DFT results

Q: What does ωB97M-V/SMD//B3LYP-D4 give for the aqueous cleavage of the Si-O bond of SiF-O at a corner of the prism Si6O9, on the edge between its two triangles, whose other corners bear H (a cluster model of SiO2) by H3PO4 (3 further explicit waters, etchant at 1 mol/L, associative path) (remark: this method missed its lab check; the vibrations don't confirm a saddle)?
A: The electronic energy of the fourth transition state relative to the separated reactants (Si-O breaks) is -2.9 kJ/mol.

Q: What does ωB97M-V/SMD//B3LYP-D4 give for OH⁻-mediated Si–N bond breaking in the Si(NH2)(OH)2-NH2 cluster model of silicon nitride in water (1 M etchant, 3 more waters treated explicitly, associative channel) (remark: this method missed its lab check)?
A: The electronic energy of the fourth transition state relative to the separated reactants (Si-N breaks) is -71.4 kJ/mol.